clean Ru(0001) surface after addition of 1.3 F/nm², recoil ejection of F from the surface, outward normal impulse on an outermost fluorine atom bound to the surface via 3 ruthenium neighbors, 0.76 nm² simulation cell at 0 K; r²SCAN molecular dynamics (remark: not checked against measurements); estimated outward kinetic energy of the ejected F atom after a recoil of 6.144 eV: 1.95 eV
(100) germanium substrate, originally bare with buckled dimers in a p(2×2) pattern, that has taken up 9.4 × 10¹⁴ F atoms cm⁻², recoil ejection of F from the surface, F recoil perpendicular to and away from the surface, outermost site, 1 F–Ge surface bond, cell area 1.28 nm², 0 K; r²SCAN molecular dynamics (remark: not checked against measurements); estimated outward kinetic energy of the ejected F atom after a recoil of 5.41 eV: 0.09 eV; estimated outward kinetic energy of the ejected F atom after a recoil of 7.234 eV: 2.09 eV
fluorinated bixbyite In2O3(111), with 10.1 F per nm², recoil ejection of F from the surface, kick along the outward normal to the F atom, which has 1 F-In bond to the surface and is outermost, 1.78 nm² cell at 0 K; r²SCAN molecular dynamics (remark: not checked against measurements); estimated outward kinetic energy of the ejected F atom after a recoil of 4.362 eV: 0.13 eV; estimated outward kinetic energy of the ejected F atom after a recoil of 6.334 eV: 2.08 eV
fluorinated anatase TiO2(101), with 5.2 terminal F and 5.2 bridging F per nm², recoil ejection of F from the surface, F recoil perpendicular to and away from the surface, outermost site, 1 F–Ti surface bond, cell area 1.16 nm², 0 K; r²SCAN molecular dynamics (remark: not checked against measurements); estimated outward kinetic energy of the ejected F atom after a recoil of 6.392 eV: 0.28 eV; estimated outward kinetic energy of the ejected F atom after a recoil of 8.08 eV: 2.09 eV